Simulation summary

We ran r2SCAN on In_Zn-doped Zn2SnO4 (P4122) at 3.12% Zn-site occupancy, 7.7×10²⁰ cm⁻³ (neutral dopant in a periodic supercell, site coordinated by 6 O, undoped r2SCAN lattice parameters, site symmetry 2, without SOC) (remark: the same calculation in HSE06 missed its lab check; another form is close in energy, and other methods may prefer it) and found that its optical effective mass along c (undoped host with as many electrons in rigid bands) is 0.403 m_e and its optical effective mass perpendicular to c (undoped host with as many electrons in rigid bands) is 0.397 m_e.
When bulk ZnO (P63mc) in which phosphorus occupies 2.78% of the zinc positions (impurity density 1.2×10²¹ cm⁻³) (neutral dopants repeated periodically, r2SCAN lattice constants of the undoped host, site symmetry m (C_s), SOC neglected) is calculated with HSE06 on r2SCAN geometries (remark: this method missed its lab check; another form is close in energy, and other methods may prefer it), the optical effective mass along c (undoped host with as many electrons in rigid bands) is 0.435 m_e and the optical effective mass perpendicular to c (undoped host with as many electrons in rigid bands) is 0.453 m_e.